{"compound": "Si₂N₂O", "space_group": "Cmc2₁", "system": "C atom occupying a N lattice site, most favourable atomic arrangement for each defect charge", "method": "hybrid DFT (HSE06)", "remark": "not checked against measurements", "donor level (0/+) above Ev [eV]": 0.11, "rate of change with pressure of ET − EV for the (+1/0) level [meV/GPa]": 16, "pressure coefficient of the energy separation from the (+1/0) level up to the CBM [meV/GPa]": 42}
{"compound": "an adatom of Ti on free-standing monolayer 2H-WS2", "method": "hybrid DFT (HSE06)", "remark": "the same atoms are lower as another defect; such values missed their lab check", "donor level (0/+) above Ev [eV]": 1.71, "donor level (0/+) below Ec [eV]": 0.66, "(+1/0) charge transition level relative to the vacuum level [eV]": -4.41, "acceptor level (-/0) above Ev [eV]": 2.69, "acceptor level (-/0) below Ec [eV]": -0.33, "(0/-1) charge transition level relative to the vacuum level [eV]": -3.43}
{"compound": "monoclinic ZrO₂", "space_group": "P2₁/c", "system": "interstitial P atom", "method": "DD-RSH-CAM", "remark": "a lower state may be missing; an unsure finite-size correction; this method missed its lab check", "transition level (3+/5+) above Ev [eV]": 3.22, "transition level (3+/5+) below Ec [eV]": 3.07}
{"compound": "ZnGaInO₄", "space_group": "P2/m", "system": "Au atom occupying a Ga lattice site, cations ordered, energetically most favourable configuration at each charge", "method": "DFT (r2SCAN)", "remark": "not checked against measurements", "donor level (0/+) above Ev [eV]": 0.02, "rate of change with pressure of ET − EV for the (+1/0) level [meV/GPa]": -6, "pressure coefficient of the energy separation from the (+1/0) level up to the CBM [meV/GPa]": 26}